compound & space group & case & theory & result \\
\hline
Co & Fm-3m & solute In on the (111) surface, unreconstructed, with the B step (close-packed, with a triangular microfacet), on the vicinal (332) surface with terraces 11.3 Å wide, one In per 7.3 Å of step, with In in place of a step-edge Co atom & r2SCAN+rVV10 on rescaled PBEsol geometries & μ(In) 0.1 μ_B \\
Ta$_2$AlC & P6$_3$/mmc & interstitial In diffusion & r2SCAN meta-GGA & m_In at the TS 0 μ_B; transition-state relaxation volume 17.5 Å3; minimum In-Ta distance at the transition state 2.90 Å; minimum In-Al distance at the transition state 2.92 Å \\